Calculated properties

a single Co adatom on TiN(111), with a full layer of NH in the places of the next N by r²SCAN+rVV10 (remark: an idealized termination) -> shortest distance to an H atom at the transition state of the lowest-barrier hop 1.53 Å, adatom height at the transition state of the easiest hop, relative to the clean surface's outermost atom -0.09 Å, Bader charge at the saddle point of the lowest-barrier hop 0.73 e, magnitude of the adatom's Hirshfeld spin moment at the transition state of the lowest-barrier hop 1.42 μB
Na adatom/4H-SiC(0001):H (one H on each outermost Si) by r²SCAN+rVV10 (remark: may depend on the cell and k-mesh) -> nearest-neighbour distance to H at the preferred adsorption site 2.32 Å, h_ad at the global-minimum site (zero at the clean surface's outermost atom) 1.48 Å, Bader charge q in the most favorable site 0.58 e, unsigned Hirshfeld spin moment of the adatom in its ground-state adsorption site 0.35 μB